Calculated properties

- Cs2PO3F (space group Pnma, No. 62): r²SCAN electron mass (along a) 0.42 m_e, electron mass (along b) 0.48 m_e, electron mass (along c) 0.49 m_e
- C12H24MnN10O10 (space group P-1): r2SCAN+rVV10 electron mass (at 14° from the normal to the bc plane) 8.6 m_e, electron mass (at 14° from b) 32 m_e
- Ba4RhIr2O10 (space group Cmc21): r²SCAN electron mass (along c) 2.3 m_e, electron mass (along a) 5.9 m_e
- KFe2O4(O2) (space group P-1, No. 2): r2SCAN+U electron mass (at 2° from [1−11]) 3.0 m_e, electron mass (at 15° from [110]) 13 m_e, electron mass (at 9° from [1−1−1]) 19 m_e
- Na2LiScCl6 (space group R3, No. 146): r²SCAN electron mass (in the ab plane) 16 m_e, electron mass (along c) 19 m_e
- FeF6 (space group C2/c, No. 15): r2SCAN+U+rVV10 electron mass (along a) 3.3 m_e, electron mass (normal to the ab plane) 15 m_e, electron mass (along b) 24 m_e
- Ca6Te5Se (space group C2/m, No. 12): r2SCAN+rVV10 electron mass (along b) 0.38 m_e, electron mass (across that direction) 0.37 m_e
- C5H7N5O6 (space group P-1, No. 2): r2SCAN+rVV10 electron mass (at 11° from [1−11]) 1.3 m_e, electron mass (at 14° from the normal to the bc plane) 1.7 m_e, electron mass (at 16° from b) 4.0 m_e
- K2ScPuTe4 (space group P2/m, No. 10): r2SCAN+rVV10 electron mass (along b) 4.3 m_e, electron mass (along a) 9.9 m_e
- CsRbOsO4 (space group I-4, No. 82): r2SCAN+rVV10 electron mass (in the ab plane) 5.7 m_e, electron mass (along c) 2.6 m_e
- Pu2H4Se (space group R-3m): r²SCAN electron mass (in the ab plane) 3.2 m_e, electron mass (along c) 12 m_e
- NaSr2InBr6 (space group R3): r2SCAN+rVV10 electron mass (in the ab plane) 0.93 m_e, electron mass (along c) 1.2 m_e
- K5TaO4Cl2 (space group Amm2): r²SCAN electron mass (along b) 0.56 m_e, electron mass (along a) 0.57 m_e, electron mass (along c) 0.57 m_e
- Cs2BaSn2Se4 (space group C2/m, No. 12): r2SCAN+rVV10 electron mass (along b) 0.16 m_e, electron mass (normal to the ab plane) 0.53 m_e, electron mass (along a) 2.4 m_e
- AlHI (space group P-1, No. 2): r2SCAN+rVV10 electron mass (at 20° from [1−11]) 0.32 m_e, electron mass (at 12° from [10−1]) 0.88 m_e, electron mass (at 20° from [110]) 1.2 m_e
- Cu2Fe3Sb(PO4)6 (space group P1, No. 1): r2SCAN+U electron mass (at 20° from the normal to the ac plane) 11 m_e, electron mass (at 9° from a) 18 m_e
- Cs4SeF2 (space group Cmcm): r2SCAN+rVV10 electron mass (along a) 0.42 m_e, electron mass (along c) 0.42 m_e, electron mass (along b) 0.48 m_e
- AgPuO3 (space group Pnma, No. 62): r²SCAN electron mass (along b) 2.9 m_e, electron mass (along c) 4.3 m_e, electron mass (along a) 5.4 m_e
- Cr3SeI4Cl3 (space group P3m1): r2SCAN+U+rVV10 electron mass (in the ab plane) 0.99 m_e, electron mass (along c) 3.9 m_e
- Tl2NpBr2Cl4 (space group C2/m, No. 12): r2SCAN+rVV10 electron mass (at 13° from a) 10 m_e, electron mass (at 13° from the normal to the ab plane) 23 m_e, electron mass (along b) 24 m_e
- Sc2Se3 (space group R-3m, No. 166): r2SCAN+rVV10 electron mass (in the ab plane) 0.63 m_e, electron mass (along c) 0.99 m_e
- PoSeS (space group P21/m, No. 11): r2SCAN+rVV10 electron mass (along b) 0.11 m_e, electron mass (at 2° from c) 0.12 m_e, electron mass (at 2° from the normal to the bc plane) 0.49 m_e
- Sc3SI4Br3 (space group P3m1, No. 156): r2SCAN+rVV10 electron mass (in the ab plane) 1.3 m_e
- C18H8N2 (space group P21/c, No. 14): r2SCAN+rVV10 electron mass (at 29° from [101]) 3.6 m_e, electron mass (at 20° from [10−1]) 5.2 m_e, electron mass (along b) 9.4 m_e